Computed values

When TlCeAgS3 (Cmcm, orthorhombic) is calculated with r2SCAN+rVV10 shifted to the HSE06 gap, the a-axis refractive index at 589 nm is 3.51, the refractive index at 589 nm for light polarized along b is 3.30 and the real part of the refractive index for E ∥ c at 589 nm is 3.53.
We ran r2SCAN shifted to the HSE06 gap on Sr3Al2(SeO3)6 (R-3c, rhombohedral) and found that its n_o(589 nm) is 1.87 and its real part of the refractive index for E ∥ c at 589 nm is 1.73.
We ran r2SCAN+rVV10 shifted to the HSE06 gap on RbLuGeS3 (P2_1/m, monoclinic) and found that its n(589 nm) at 15° from c is 2.36, its refractive index at 589 nm for light polarized at 36° to a is 2.65 and its refractive index at 589 nm for light polarized along b is 3.24.
We ran r2SCAN shifted to the HSE06 gap on KCaAlF6 (Imma, orthorhombic) and found that its a-axis refractive index at 589 nm is 1.39, its refractive index at 589 nm for light polarized along b is 1.40 and its real part of the refractive index for E ∥ c at 589 nm is 1.39.
We ran r2SCAN shifted to the HSE06 gap on LiSrP (P-6m2, hexagonal) and found that its n_o(589 nm) is 3.04 and its real part of the refractive index for E ∥ c at 589 nm is 3.52.
We ran r2SCAN shifted to the HSE06 gap + SOC on AgIrTe2 (R-3m, rhombohedral) and found that its n_o(589 nm) is 4.10 and its real part of the refractive index for E ∥ c at 589 nm is 3.67.
We ran r2SCAN+rVV10 shifted to the HSE06 gap on Cs2KNbBr6 (C2/m, monoclinic) and found that its refractive index at 589 nm for light polarized at 6° to a is 1.69, its refractive index at 589 nm for light polarized along b is 1.72 and its principal refractive index at 589 nm (axis nearly normal to the ab plane) is 1.76.
We ran r2SCAN shifted to the HSE06 gap + SOC on Cs2RbNpO5 (Immm, orthorhombic) and found that its a-axis refractive index at 589 nm is 1.93, its refractive index at 589 nm for light polarized along b is 1.90 and its real part of the refractive index for E ∥ c at 589 nm is 1.93.
We ran r2SCAN+rVV10 shifted to the HSE06 gap on C8H3Cl3N2O2 (P-1) and found that its n(589 nm) at 46° from c is 1.55, its RI at 589 nm (vibration direction 19° from b) is 2.04 and its refractive index at 589 nm for light polarized at 32° to a is 2.21.
We ran r2SCAN+rVV10 shifted to the HSE06 gap on RbKAuI (R3m) and found that its n_o(589 nm) is 2.06 and its real part of the refractive index for E ∥ c at 589 nm is 2.05.
When FeTi3V2(PO4)6 (R3, rhombohedral) is calculated with r2SCAN+U shifted to the HSE06 gap, the n_o(589 nm) is 1.84 and the real part of the refractive index for E ∥ c at 589 nm is 1.48.
When CdMnPa2O8 (C2) is calculated with r2SCAN shifted to the HSE06 gap, the n(589 nm) at 53° from c is 2.43, the refractive index at 589 nm for light polarized along b is 2.44 and the refractive index at 589 nm for light polarized at 12° to a is 2.53.
Experiment gives KO2 (α, tetragonal, I4/mmm) a refractive index of 1.45. We ran r2SCAN shifted to the HSE06 gap on KO2 (C2/c, monoclinic) and found that its real part of the refractive index for E ∥ c at 589 nm is 1.39, its refractive index n at 589 nm for polarisation normal to (100) is 1.45 and its refractive index at 589 nm for light polarized along b is 1.76.
When ZnAl2Te3Se (P1, triclinic) is calculated with r2SCAN+rVV10 shifted to the HSE06 gap, the RI at 589 nm (vibration direction 42° from b) is 2.85, the refractive index at 589 nm for light polarized at 33° to a is 2.87 and the n(589 nm) at 52° from c is 2.91.
We ran r2SCAN+rVV10 shifted to the HSE06 gap on NaSr2YSe4 (P2/m) and found that its n(589 nm) at 44° from c is 2.39, its refractive index at 589 nm for light polarized along b is 2.43 and its refractive index at 589 nm for light polarized at 25° to a is 2.50.
We ran r2SCAN+rVV10 shifted to the HSE06 gap on C7H16N2O4 (P2_1, monoclinic) and found that its n(589 nm) at 36° from c is 1.56, its refractive index at 589 nm for light polarized along b is 1.57 and its refractive index at 589 nm for light polarized at 33° to a is 1.59.
When Ra(H2S)(SH)2 (Pmc2_1, orthorhombic) is calculated with r2SCAN+rVV10 shifted to the HSE06 gap, the a-axis refractive index at 589 nm is 1.95, the refractive index at 589 nm for light polarized along b is 1.95 and the real part of the refractive index for E ∥ c at 589 nm is 1.85.
We ran r2SCAN shifted to the HSE06 gap on NaLiCuBr3 (P2_1/m, monoclinic) and found that its real part of the refractive index for E ∥ c at 589 nm is 1.83, its refractive index n at 589 nm for polarisation normal to (100) is 1.85 and its refractive index at 589 nm for light polarized along b is 1.86.
When ZnW2O6 (Cc, monoclinic) is calculated with r2SCAN+U shifted to the HSE06 gap, the principal refractive index at 589 nm (axis nearly normal to the ab plane) is 2.16, the refractive index at 589 nm for light polarized at 8° to a is 2.52 and the refractive index at 589 nm for light polarized along b is 2.92.
When C30H40S2 (P-1, triclinic) is calculated with r2SCAN+rVV10 shifted to the HSE06 gap, the n(589 nm) at 50° from c is 1.61, the n(589 nm) at 41° from c is 1.92 and the RI at 589 nm (vibration direction 20° from b) is 2.09.
When RaAuF6 (P-1, triclinic) is calculated with r2SCAN shifted to the HSE06 gap, the RI at 589 nm (vibration direction 39° from b) is 1.77, the refractive index n at 589 nm for polarisation normal to (100) is 1.80 and the n(589 nm) at 45° from c is 2.02.
When Rb2InBr5 (I4mm, tetragonal) is calculated with r2SCAN+rVV10 shifted to the HSE06 gap, the n_o(589 nm) is 1.82 and the real part of the refractive index for E ∥ c at 589 nm is 1.74.
We ran r2SCAN shifted to the HSE06 gap on Mg2PdF8 (C2/m, monoclinic) and found that its refractive index at 589 nm normal to the ab plane is 1.62, its refractive index at 589 nm for light polarized along b is 1.68 and its a-axis refractive index at 589 nm is 1.70.
We ran r2SCAN+rVV10 shifted to the HSE06 gap on As2OS2 (P-1, triclinic) and found that its n(589 nm) at 24° from c is 2.72, its refractive index at 589 nm for light polarized at 50° to a is 2.91 and its RI at 589 nm (vibration direction 9° from b) is 3.04.
When Tl2ThSnS4 (P2/m, monoclinic) is calculated with r2SCAN+rVV10 shifted to the HSE06 gap, the n(589 nm) at 8° from c is 3.38, the refractive index at 589 nm for light polarized along b is 3.52 and the refractive index (589 nm, nearly ⊥ bc plane) is 3.53.
When CoCr2Se4 (C2/m) is calculated with r2SCAN shifted to the HSE06 gap, the refractive index at 589 nm for light polarized along b is 3.79, the refractive index at 589 nm for light polarized at 30° to a is 4.12 and the n(589 nm) at 58° from c is 4.17.
We ran r2SCAN+U shifted to the HSE06 gap on Mg2V3O8 (C2/m) and found that its refractive index at 589 nm for light polarized at 4° to a is 2.10, its refractive index at 589 nm for light polarized along b is 2.28 and its principal refractive index at 589 nm (axis nearly normal to the ab plane) is 2.54.
When C10H14ClMnN5O5 (P-1, triclinic) is calculated with r2SCAN+rVV10 shifted to the HSE06 gap, the refractive index (589 nm, nearly ⊥ bc plane) is 1.58, the n(589 nm) at 41° from c is 1.87 and the RI at 589 nm (vibration direction 18° from b) is 2.45.
When Na2GaAlTe4 (I-4, tetragonal) is calculated with r2SCAN+rVV10 shifted to the HSE06 gap, the n_o(589 nm) is 2.71 and the real part of the refractive index for E ∥ c at 589 nm is 2.64.
When AcH2F (P6_3/mmc, hexagonal) is calculated with r2SCAN shifted to the HSE06 gap, the n_o(589 nm) is 1.97 and the real part of the refractive index for E ∥ c at 589 nm is 2.13.
We ran r2SCAN shifted to the HSE06 gap on Cu2ZnSiTe2S2 (C2) and found that its real part of the refractive index for E ∥ c at 589 nm is 3.12, its refractive index at 589 nm for light polarized along b is 3.16 and its refractive index n at 589 nm for polarisation normal to (100) is 3.36.
We ran r2SCAN shifted to the HSE06 gap on NaAl(SO4)2 (C2/m, monoclinic) and found that its refractive index (589 nm, nearly ⊥ bc plane) is 1.57, its refractive index at 589 nm for light polarized along b is 1.58 and its n(589 nm) at 5° from c is 1.60.